Calculated properties

crystal  symmetry  case  functional  remark  result
SrPtGa3(100)  Cmcm  t_film = 12.6 Å  HSEsol  doubtful: it includes the strain energy of another functional's geometry  surface energy 1.29 J/m²
KNa2LaI6  R3  -  DFT (PBEsol)  -  bulk modulus 12 GPa
Au2CuSn  R3m  -  DFT-LDA  -  density of states within about 0.4 eV of the Fermi level 0.340 states/eV per atom
half-Heusler NaCdAs  -  Hg substituting for Cd, doped with 6.25% mercury  r2SCAN meta-GGA  -  lattice constant a 6.553 Å; mean distance from the doped site to its 4 nearest neighbours 2.877 Å; change in volume per atom 0.089 %
Sc2NO  C2/c  (110) surface, 9.5 Å film  r2SCAN meta-GGA  -  surface energy 1.88 J/m²
ordered Cs0.75K0.25Au  Im-3m  -  MS2  -  formation energy -0.07 eV per atom
Sc2Cu2Bi  P4/mbm  neutral Bi vacancy, 30-atom cell, from the pure elements  GAM  doubtful: it includes the strain energy of another functional's geometry  formation energy 2.74 eV
Sr2Au2Sn  C2/m  -  DFT-LDA  -  density of states within about 0.4 eV of the Fermi level 0.339 states/eV per atom
NiAu3  C2/m  Zn substituting for Ni, 1/8 substitution  DFT (PBEsol)  -  density of states within about 0.4 eV of the Fermi level 0.658 states/eV per atom
SrCuNiF6(100)  C2  t_film = 10.8 Å  r2SCAN meta-GGA  -  theoretical band gap 1.16 eV
GaAl2P2Sb(100)  I-4m2  t_film = 10.0 Å  r2SCAN meta-GGA  -  surface energy 0.76 J/m²
Ag2SiSe3  Cmc21  (100) surface, 18.0 Å film  DFT-LDA  -  ionization potential 5.54 eV